Computed values

[r2SCAN+rVV10 with HSE06 band edges] Cu3VSe4(100)/cubic BN(100) heterostructure: Ev(Cu3VSe4) - Ev(BN) = 0.869 eV, Ec(Cu3VSe4) - Ec(BN) = -3.23 eV
[r2SCAN+rVV10 with HSE06 band edges] SrWO4(001)/LiOH(001) heterostructure: Ev(SrWO4) - Ev(LiOH) = -1.38 eV, Ec(SrWO4) - Ec(LiOH) = -1.62 eV
[r2SCAN+rVV10 with HSE06 band edges] Pca21 ZrO2(100) on Fm-3m Rb2PtCl6(100): Ev(ZrO2) - Ev(Rb2PtCl6) = -0.391 eV, Ec(ZrO2) - Ec(Rb2PtCl6) = 2.10 eV
[r2SCAN+rVV10 with HSE06 band edges] I222 Ag2BaSnSe4(001) on Fm-3m Rb2PbCl6(100): Ev(Ag2BaSnSe4) - Ev(Rb2PbCl6) = 1.90 eV, Ec(Ag2BaSnSe4) - Ec(Rb2PbCl6) = 0.494 eV